First-principles data

## ordered K0.5Na0.5AgSe (Cm, #8)
PBE results
remark: doubtful: the cell and its end members may not have kept one structure
ΔE_mix vs. C2/m KAg3Se2 and C2/m KNa3Se2: -10.00 meV atom⁻¹

## AgK2Na5Se4 (Cm, #8)
PBE+D3 results
remark: doubtful: it includes the strain energy of another functional's geometry
ΔE_mix vs. C2/m KAg3Se2 and C2/m KNa3Se2: -46.73 meV atom⁻¹